Computed values

| Formula | Space group | System | Functional | Remark | IP [eV] | observed |
|---|---|---|---|---|---|---|
| ScTi(BO₃)₂ | P2/c | (1 1 2̄) facet | r2SCAN | - | 4.31 | - |
| Rb₂MoO₄ | Fd3̄m | (1 0 0) facet | r2SCAN | - | 5.80 | - |
| Ba₃Y₄O₉ | R3̄c | (101̄4) facet | r2SCAN | - | 4.15 | - |
| Ca₂OBr₂ | P2₁/m | (0 0 1) facet | r2SCAN | - | 6.49 | - |
| FeSn₂SbO₈ | Immm | (0 1 0) facet | r2SCAN+U | - | 7.55 | - |
| NaIrSe₂ | P6₃/mmc | (0001) facet | r2SCAN+rVV10 | - | 2.10 | - |
| Ti₂SnO₆ | Pbcn | (3 1 1) facet | r2SCAN | - | 7.08 | - |
| Tl₂PdAs₄Se₈ | P1̄ | (0 0 1) facet | r2SCAN+rVV10 | - | 5.25 | - |
| CoFe2Se2S | Pmmn | (001) surface | r2SCAN | - | 5.26 | - |
| Li₂MgNb₄O₈ | P2/m | (0 0 1) facet | r2SCAN | - | 1.47 | - |
| Tm₂SnS₅ | Imm2 | (0 1 0) facet | r2SCAN | 4f levels left out | 6.90 | - |
| Rb₂SnCl₂F₂ | Pnma | (0 1 0) facet | r2SCAN+rVV10 | - | 5.70 | - |
| Cr₂SiO₅ | P1̄ | (0 0 1) facet | r2SCAN | - | 5.73 | - |
| hexagonal La₂O₃ | - | (011̄1) facet | r2SCAN | - | 5.01 | - |
| AlSb | P42/mnm | (100) surface | r2SCAN+rVV10 | - | 5.23 | AlSb (phase not stated): ionisation energy = 5.22 eV (photothreshold) |
| poly(triazine imide) (C₂HN₃) | P6₃/mcm | (0001) facet | r2SCAN+rVV10 | - | 6.39 | - |
| KBa2SiO4F | I4/mcm | (112) surface | r2SCAN | - | 3.29 | - |
| AlPO₄ | P2₁ | (1 0 1̄) facet | r2SCAN+rVV10 | - | 7.81 | - |
| TlScO₃ | R3c | (112̄0) facet | r2SCAN | - | 6.63 | - |
| LaSiP₃ | Pna2₁ | (1 1 0) facet | r2SCAN | - | 4.34 | - |
| Cs₂NiTe₂ | Cmmm | (1 1 0) facet, NM calculation | r2SCAN+rVV10 | - | 2.77 | - |
| TlCuO | I4̄m2 | (1 1 0) facet | r2SCAN+U | - | 4.40 | - |
| SiC | Pm3̄n | (1 1 0) facet | r2SCAN | - | 5.78 | SiC (cubic, F-43m): ionisation energy = 7 eV (photoemission threshold) |
| ordered CdSb₀.₅As₀.₅ | Pca2₁ | (1 0 0) facet | r2SCAN+rVV10 | - | 4.66 | - |